With PBEsol, we obtain for rhombohedral Na2ScO6Br in R-3, #148 (fixed Na2ScO6I cell) (remark: without LO-TO splitting) a highest-frequency Γ mode without LO–TO splitting of 656 1/cm.
With PBEsol, we obtain for orthorhombic Ge8SSe6Te in Cmmm, #65 (remark: without LO-TO splitting) a highest-frequency Γ mode without LO–TO splitting of 183 1/cm.
With r2SCAN, we obtain for AlB3SbAs3 in Pm (remark: without LO-TO splitting) a highest-frequency Γ mode without LO–TO splitting of 652 1/cm.
With r2SCAN, we obtain for rhombohedral Cd4Zn3S6Se in R3m, #160 (at 1 gigapascals) (remark: without LO-TO splitting) a highest-frequency Γ mode without LO–TO splitting of 341 1/cm.